First-principles data

r2SCAN run on Ta2ReBe2 (No. 127) finished: mean interband ε2 from 800 to 2500 nm = 29
r2SCAN run on WPtCu (No. 129) finished: mean interband ε2 from 800 to 2500 nm = 45
r2SCAN+rVV10 run on La2CoGaBi (No. 123) finished: mean interband ε2 from 800 to 2500 nm = 19
r2SCAN run on LaMgAgGa (No. 216) finished: mean interband ε2 from 800 to 2500 nm = 22
r2SCAN run on ScZrCS (No. 186) finished: mean interband ε2 from 800 to 2500 nm = 2.0
r2SCAN run on LaNi2RuB (No. 123) finished: mean interband ε2 from 800 to 2500 nm = 26
r2SCAN+rVV10 run on Sr2Sc2Sb2S (No. 139) finished: mean interband ε2 from 800 to 2500 nm = 7.4
r2SCAN run on SrRhSn2 (No. 63) finished: mean interband ε2 from 800 to 2500 nm = 24